Computed values

formula, space group, functional, mean atomic volume [Å3/atom]
ZnCrSi₄O₁₀, P4/ncc, r2SCAN+U, 12
Cu₂AsPO₇, Cm, r2SCAN+U, 12
KTi5S8, C2/m, DFT-r2SCAN, 19
YCu₉Si₂ (yttrium copper silicide), I4₁/amd, DFT-r2SCAN, 13